Computed values

With r2SCAN, we obtain for tetragonal tristrontium silicate (Sr3SiO5) (space group No. 130) a theoretical density of 4.72 g/cm³, an energy relative to the most stable decomposition products of 6 meV/atom and a cohesive energy of the solid of 5.91 eV/atom.
With revTPSS, we obtain for cubic MgAg7 (space group No. 225) a volume per atom of 16.8 Å³ per atom.
With r2SCAN, we obtain for the rhombohedral RbSn2P2(0001) surface (space group No. 166) a surface energy per unit area of 0.48 J/m2.
With r2SCAN, we obtain for Fe2ZnAl3 (space group C2) a calculated band gap Eg of 0.00 eV.
With Boltzmann equation in PET-MAD, on a structure that the potential relaxed and DFT didn't, we obtain for monoclinic GaPON2 (space group No. 9) (temperature: 300) a κC/(κP + κC) at 300 K (phonon BTE, ML potential) of 0.52 %, a relative weight of the four-phonon channel in the scattering of phonons that carry heat, from MLIP-based Boltzmann transport at 300 K of 10.9 %, a phonon mean free path at 50% cumulative lattice thermal conductivity at 300 K (BTE, machine-learning potential) of 121.1 nm, a κL along a at 300 K (MLIP, BTE) of 18.93 W m⁻¹ K⁻¹, a κL along b at 300 K (BTE, MLIP) of 18.92 W m⁻¹ K⁻¹ and a lattice contribution to the c-axis thermal conductivity at 300 K from Boltzmann transport theory with a machine learning potential (MLP) of 20.53 W m⁻¹ K⁻¹.
Calculations on BaY4Si3O13 (space group P63) with r2SCAN yield an electron density-of-states effective mass of 2.48 m_e, a hole density-of-states effective mass of 9.96 m_e, a minimum energy separation to the next conduction band for states near the CBM of 0.20 eV, a m*e along the lightest axis of 0.88 m_e, an electron effective mass in the heaviest direction of 4.71 m_e and a magnitude of the exchange splitting of the conduction band edge of 0.00 eV.
With r2SCAN+rVV10, we obtain for the rhombohedral AgGe2SbTe4(12-38) surface (space group No. 160) a surface energy per unit area of 0.46 J/m2.
With HSE06, we obtain for orthorhombic ordered Hg0.25Zn0.75Se0.5S0.5 (space group No. 42) a calculated band gap Eg of 1.80 eV.
With r2SCAN, we obtain for orthorhombic Mn3Be2Ge3 (space group No. 63) a volume per atom of 13.5 Å³ per atom.
With r2SCAN, we obtain for RbSb2 (space group C2/m) a net spin moment of 0.00 μB per atom.
With r2SCAN, we obtain for cubic Ti4V4Fe15Si9 (space group No. 216) a net spin moment of 0.03 μB per atom.
Calculations on tetragonal NiCuAl2 (space group No. 123) with r2SCAN, Reuss's bound at 300 K yield a r2SCAN Reuss-averaged bulk modulus at 300 K of 147.5 GPa.